Computed values

GGA-PBEsol run on ZnMn2O4 (space group I41/amd), neutral Zn vacancy, 28-atom cell (remark: not the ground state) finished: mean outward shift of the defect site's first shell of neighbours = 0.314 Å, largest shift of a host atom = 0.486 Å
GGA-PBEsol run on TaNbP2 (space group P-6m2) finished: volume = 16 Å³ per atom
SevenNet-l3i5 (machine-learned potential) run on In4AsN3 (space group P-43m) finished: highest zone-centre vibration of the computed cell = 453.1 cm⁻¹, energy of mixing from InAs and InN in the F-43m structure = 144.4 meV/atom
PET-MAD-S 1.6 (machine-learned potential) run on CdHg4Se5 (space group I-4m2), (100) face, thickness t = 6.6 Å finished: surface energy = 0.3 J/m²
GGA-PBEsol run on CaPd2Si2 (space group Fmmm) finished: lattice constant a = 5.883 Å, lattice constant b = 5.899 Å, lattice constant c = 9.844 Å, density = 6.010 g/cm³, mean distance to the nearest neighbour = 2.564 Å, mean distance from Pd to its 4 nearest neighbours = 2.438 Å
GGA-PBE run on In3GaN2As2 (space group Pm) finished: energy of formation = 0.1 eV per atom
r²SCAN run on α-PtO2 (space group P-3m1), 2D sheet, 1-layer finished: ionization potential = 7.3 eV
r²SCAN run on Ru, slab cut parallel to the (0001) plane, ~13 Å thick, outermost Ru replaced by Fe finished: work function = 4.6 eV